orthorhombic Ba₄Pt₃Zn (Pmm2)
functional: r2SCAN meta-GGA
formation energy: -0.7 eV per atom

Rb4GeSiTe6 (P1)
functional: r2SCAN+rVV10
formation energy: -0.8 eV per atom

tetragonal V₅W₄Zn (P4/mmm)
functional: r2SCAN meta-GGA
formation energy: -0.1 eV per atom

Sr2Au3Zn6 (P-62m)
functional: r2SCAN meta-GGA
formation energy: -0.4 eV per atom

CaPdO3 (R-3)
functional: r2SCAN meta-GGA
formation energy: -1.6 eV per atom

tetragonal FeSn₄ (I4/mmm)
functional: r2SCAN meta-GGA
formation energy: 0.2 eV per atom

tetragonal Ti₃CrRh₂ (P4/mmm)
functional: r2SCAN meta-GGA
formation energy: -0.6 eV per atom

Zr3NiRu2 (P4/mmm)
functional: r2SCAN meta-GGA
formation energy: -0.6 eV per atom

tetragonal KNaWO₂F₄ (P4/nmm)
functional: r2SCAN meta-GGA
formation energy: -2.7 eV per atom

rhombohedral RbIn₂PuI₆ (R3)
functional: r2SCAN+U
formation energy: -1.1 eV per atom

hexagonal Er₂CoAl₃ (P6₃/mmc)
functional: r2SCAN meta-GGA
formation energy: -0.5 eV per atom

tetragonal YCuBC (P4/nmm)
functional: r2SCAN meta-GGA
formation energy: -0.4 eV per atom

orthorhombic Tl₂HgF₄ (Cmmm)
functional: r2SCAN meta-GGA
formation energy: -1.7 eV per atom

tetragonal SrPd₂GaSn (P4/nmm)
functional: r2SCAN meta-GGA
formation energy: -0.7 eV per atom

monoclinic C₁₀H₉N₃O₂ (P2₁)
functional: r2SCAN+rVV10
formation energy: -0.2 eV per atom

tetragonal Ra₂CuGe₂O₇ (P-42₁m)
functional: r2SCAN+U
formation energy: -2.2 eV per atom

tetragonal La₂MnPd₃Ge₄ (P-4m2)
functional: r2SCAN meta-GGA
formation energy: -0.8 eV per atom

rhombohedral AgAu₃Sn₃ (R-3)
functional: r2SCAN meta-GGA
formation energy: -0.1 eV per atom

monoclinic LiCuRu₂O₆ (Cm)
functional: r2SCAN meta-GGA
formation energy: -1.1 eV per atom

trigonal RbKCeBr₆ (P-31c)
functional: r2SCAN+rVV10
formation energy: -1.9 eV per atom

tetragonal La₂PdSn₈ (P4/mmm)
functional: r2SCAN meta-GGA
formation energy: -0.4 eV per atom

monoclinic TlBeGaBr₄ (P2₁/m)
functional: r2SCAN+rVV10
formation energy: -0.9 eV per atom

C2H9N5O7 (P-1)
functional: r2SCAN+rVV10
formation energy: -0.3 eV per atom

trigonal Rb₂HfAs₂S₆ (P-3)
functional: r2SCAN+rVV10
formation energy: -1.1 eV per atom